Computed values

DFT-HSE06 run on CuAlTeO6 in P42nm, (100) surface, ending in 3 O over CuAlTe, pattern: 2 of 2 that end so, from the bulk band edges finished: electron affinity = 6.85 eV
DFT-HSE06 run on W3RbCl9(0001) slab in P-3, no. 147, terminated by Rb over 6 Cl, from the bulk band edges finished: electron affinity = 4.26 eV